At the r2SCAN level, Ru segregated at the Σ5 (210)[001] symmetric tilt grain boundary in bcc W (solute on the W site 1.1 Å away from the interface plane, boundary area of 0.90 nm² per solute atom) (remark: this method missed its lab check) shows an E_seg relative to a substitutional site in bulk W (negative if bound) of -1.26 eV.